First-principles data

With r2SCAN+rVV10, we obtain for the reaction GeH2* → Ge* + H2(g) (elimination from an adsorbed fragment; the group's H leaves with one of its own H atoms) bridging the two atoms of one dimer (Ge and Ge) on Ge(001)-(2×1):H surface, apart from the reacting sites (2.56 nm² cell) (remark: the surface rearranged as it relaxed) a d(H–H) at the TS (bond formed) of 1.02 angstrom, a transition-state interatomic distance of the Ge–H bond broken in the reaction, smaller of two values of 1.72 angstrom, a TS bond length of the longer of the two Ge–H bonds that are cleaved of 1.82 angstrom and a lower-bound estimate of the transition structure's imaginary frequency of 765 cm^-1.
With r2SCAN+rVV10, we obtain for the reaction O-H* + O-SiH3* → (O)2SiH2* + H2 (later ligand exchange; following O-H* + SiH3(NiPr2) → O-SiH3* + HNiPr2; the grafted Si is bonded to one O of the surface) on α-cristobalite SiO₂(101) slab with 4.9 single Si–OH groups per square nanometer of surface (1.63 nm² cell) a H–H separation in the transition state (bond formed in the reaction) of 1.12 angstrom, a TS bond length of the new Si-O bond of 1.92 angstrom, a TS bond length of the scissile O-H bond of 1.14 angstrom, a TS bond length of the scissile Si-H bond of 1.65 angstrom and a lower bound on the imaginary barrier frequency ω‡ of 1180 cm^-1.
With r2SCAN+rVV10, we obtain for the reaction H* + H* → H2(g) (recombinative desorption) at two top atoms that face each other across a trough (Ge-H and Ge-H) on H/Si(110) (1.25 nm² cell) a d(H–H) at the TS (bond formed) of 0.77 angstrom, a transition-state interatomic distance of the Ge–H bond broken in the reaction, smaller of two values of 2.49 angstrom, a TS bond length of the longer of the two Ge–H bonds that are cleaved of 2.51 angstrom and a lower-bound estimate of the transition structure's imaginary frequency of 266 cm^-1.
Calculations on the reaction H* + H* → H2(g) (recombinative desorption) at two bonded surface atoms (In-H and As-H) on otherwise clean InAs(110) (1.57 nm² cell) with r2SCAN+rVV10 yield a d(H–H) at the TS (bond formed) of 1.13 angstrom, a d(In–H) at the TS (bond cleaved) of 1.87 angstrom, a d(As–H) at the TS (bond cleaved) of 1.81 angstrom and a lower-bound estimate of the transition structure's imaginary frequency of 1156 cm^-1.